nickel silicide (NiSi2) [Fm-3m], slip along [100] on the (001) plane, cut at d = 1.39 Å, in-plane biaxial strain ε∥ = −2% (tension positive) by RPBE on r2SCAN geometries (remark: not checked against measurements) → unstable SFE with both in-plane and out-of-plane relaxation 1424 mJ/m²
SiC [P6_3mc], 1/3[1-100](0001) slip, 6H stacking, cut between the closely spaced atomic planes (glide set), compressed by 3% along the plane normal, with the work term for that stress held constant by LDA on r2SCAN geometries (remark: not checked against measurements) → unstable stacking energy, atoms relaxed only perpendicular to the fault plane 3312 mJ/m², generalized stacking fault energy (GSFE) at the end of the slip path, relaxed only normal to the fault plane 3.4 mJ/m²
GaP [P63mc], slip by 1/3[-1-123] on (11-22), between atomic planes 1.23 Å apart by LDA on r2SCAN geometries (remark: not checked against measurements) → unstable stacking energy, atoms relaxed only perpendicular to the fault plane 2129 mJ/m²
Al3Sc [Pm-3m], slip by 1/2[1-10] on (111), between atomic planes 2.36 Å apart by PBEsol on r2SCAN geometries (remark: not checked against measurements) → unstable stacking energy, atoms relaxed only perpendicular to the fault plane 965 mJ/m², generalized stacking fault energy (GSFE) at the end of the slip path, relaxed only normal to the fault plane 559 mJ/m²
ZnS [F-43m], slip by 1/2[1-10] on (111), in the shuffle set, under 2% tensile biaxial strain in the plane by PBEsol on r2SCAN geometries (remark: not checked against measurements) → unstable stacking energy, atoms relaxed only perpendicular to the fault plane 972 mJ/m²
hafnium carbide (HfC) [Fm-3m], 1/2[110](001) slip by PBEsol on r2SCAN geometries (remark: not checked against measurements) → unstable stacking energy, atoms relaxed only perpendicular to the fault plane 3215 mJ/m²
HfN [Fm-3m], slip by 1/6[-1-12] on (111) by PBEsol on r2SCAN geometries (remark: not checked against measurements) → unstable stacking energy, atoms relaxed only perpendicular to the fault plane 1572 mJ/m², generalized stacking fault energy (GSFE) at the end of the slip path, relaxed only normal to the fault plane 1040 mJ/m²
gallium arsenide (GaAs) [P6_3mc], slip along [0001] on the (10-10) plane, slip between atomic layers separated by 2.31 Å by LDA on r2SCAN geometries (remark: not checked against measurements; the true top may lie between two points) → unstable stacking energy, atoms relaxed only perpendicular to the fault plane 1346 mJ/m²